transition-state theory on ωB97M-V//r2SCAN+rVV10 run on amorphous SiO2 with 4.1 OH per nm², reaction O-[C4H12NSi]* + Ta(NMe2)5 → O-Ta(NMe2)4* + [C4H12NSi]NMe2 (Ta(NMe2)5 = pentakis(dimethylamido)tantalum) at a full inhibitor layer of bis(dimethylamino)dimethylsilane (bound by SiMe2(NMe2)2 + H* → SiC4H12N* + C2H7N; 2.1 per nm²), less one molecule per cell,, 1.45 nm² cell, gas at 10 Pa (remark: not checked against measurements; from a constrained structure, not a true saddle; one patch of a glass that a learned potential made; the reference layer relaxed to a lower form; the slab has a lower form; with estimated vibrations) finished: log10 of the net rate per site in s⁻¹, ignoring competing reactions (150 °C) = -10.2, log10 of the net rate per site in s⁻¹, ignoring competing reactions (250 °C) = -8.6, log10 of the net rate per site in s⁻¹, ignoring competing reactions (350 °C) = -7.4
transition-state theory on r2SCAN+rVV10 run on amorphous Al2O3 surface with an OH density of 7.2 nm⁻², reaction O-H* + Ru(cymene)(chd) → O-Ru(chd)(cymene·H)* (Ru(cymene)(chd) = (1,3-cyclohexadiene)(p-cymene)ruthenium), 10 Pa gas pressure, 1.11 nm² cell (remark: this method missed its lab check on sticking probabilities; a lower path may exist; an approximate top, which may be no true saddle; crowded by its periodic images; includes a surface proton's move; one patch of a glass that a learned potential made; the product can fall back, so it assumes a further step that takes 1 s; the slab has a lower form) finished: log10 of the net rate per site in s⁻¹, ignoring competing reactions (150 °C) = -16.3, log10 of the net rate per site in s⁻¹, ignoring competing reactions (250 °C) = -16.1, log10 of the net rate per site in s⁻¹, ignoring competing reactions (350 °C) = -16.1, log10 of the net rate per site in s⁻¹, ignoring competing reactions (450 °C) = -16.0
transition-state theory on optB88-vdW//r2SCAN+rVV10 run on pristine Ru(0001), reaction Hf(NMe2)4 → C8H23HfN4* + H* (by C-H scission; Hf(NMe2)4 = tetrakis(dimethylamido)hafnium) at a full inhibitor layer of butanethiol (bound by BuSH → C4H9S* + ½ H2; 5.7 per nm²), 10 Pa gas pressure, 1.57 nm² cell (remark: not checked against measurements; a surface atom is drawn up, over an unknown barrier; from a constrained structure, not a true saddle; the final products' energy is unknown; with estimated vibrations) finished: log10 of the net rate per site in s⁻¹, ignoring competing reactions (150 °C) = -55.1, log10 of the net rate per site in s⁻¹, ignoring competing reactions (250 °C) = -45.9, log10 of the net rate per site in s⁻¹, ignoring competing reactions (350 °C) = -39.5
transition-state theory on optB88-vdW//r2SCAN+rVV10 run on amorphous Si3N4 with 4.3×10¹⁴ cm⁻² NH2 and 4.3×10¹⁴ cm⁻² NH, reaction N-H* + Ru(PhEt)(Et-chd) → N-Ru(Et-chd)(PhEt·H)* (Ru(PhEt)(Et-chd) = (1-ethyl-1,4-cyclohexadiene)(ethylbenzene)ruthenium) at a full inhibitor layer of acetic acid (bound by AcOH + NH2* → C2H3O2* + NH3; 4.3 per nm²), 10 Pa gas pressure, 1.16 nm² cell (remark: not checked against measurements; crowded by its periodic images; its edge-sharing tetrahedra may be unusually reactive; one patch of a glass that a learned potential made; the product can fall back, so it assumes a further step that takes 1 s; the slab has a lower form; with estimated vibrations) finished: log10 of the net rate per site in s⁻¹, ignoring competing reactions (150 °C) = -34.1, log10 of the net rate per site in s⁻¹, ignoring competing reactions (250 °C) = -30.5, log10 of the net rate per site in s⁻¹, ignoring competing reactions (350 °C) = -28.2
transition-state theory on optB88-vdW//r2SCAN+rVV10 run on amorphous HfO2 surface with an OH density of 6.7 nm⁻², reaction O-H* + HfCp(NMe2)3 → O-Hf(C5H5)(NMe2)2* + HNMe2 (HfCp(NMe2)3 = (cyclopentadienyl)tris(dimethylamido)hafnium) at a full inhibitor layer of hexafluoroacetylacetone (enol) (bound by Hhfac + OH* → C5HO2F6* + H2O; 2.5 per nm²), less one molecule per cell,, 10 Pa gas pressure, 1.19 nm² cell (remark: not checked against measurements; from a constrained structure, not a true saddle; one patch of a glass that a learned potential made; the reference layer relaxed to a lower form; with estimated vibrations) finished: log10 of the net rate per site in s⁻¹, ignoring competing reactions (150 °C) = -4.1, log10 of the net rate per site in s⁻¹, ignoring competing reactions (250 °C) = -4.6, log10 of the net rate per site in s⁻¹, ignoring competing reactions (350 °C) = -5.0